Simulation summary

* 4H-silicon carbide, Be-Cl pair (Be_{Si}–Cl_{C}), 4H, charge state 0, S = 1/2, hexagonal C and quasi-cubic Si sites, approximately C1 symmetry: PBEsol on HSE06 geometries total beryllium spin population 0.00 electrons, total carbon spin population 0.29 electrons, total chlorine spin population 0.02 electrons, total silicon spin population 0.68 electrons
* C (carbon) (Fd-3m, No. 227), Be-Si pair (Be_{C}–Si_{C}), defect charge -1, electron spin 1/2, point symmetry close to C_3v: DD-PBE0 on HSE06 geometries total beryllium spin population 0.23 electrons, total carbon spin population 0.48 electrons, total silicon spin population 0.28 electrons